At the HSE level, interstitial hydrogen in amorphous indium tin oxide (In:Sn = 5:1) (remark: a learned potential made the glass; not checked against measurements; some of its traps are shallow in r2SCAN, and may ionise in a larger cell) shows a between-site standard deviation of E$_{OH}$ − E$_{hydride}$ (charge state -1, OH adjacent to two trapped electrons) of 0.48 eV.

According to DD-PBE0, interstitial H in amorphous SnO2 (remark: a learned potential made the glass; not checked against measurements; some of its traps are shallow in r2SCAN, and may ionise in a larger cell) has a between-site standard deviation of E$_{OH}$ − E$_{hydride}$ (charge state -1, OH adjacent to two trapped electrons) of 0.48 eV.

At the r²SCAN level, interstitial hydrogen in amorphous indium tin oxide (In:Sn = 9:1) (remark: a learned potential made the glass; not checked against measurements; some of its traps are shallow in r2SCAN, and may ionise in a larger cell) shows a between-site standard deviation of E$_{OH}$ − E$_{hydride}$ (charge state -1, OH adjacent to two trapped electrons) of 0.68 eV.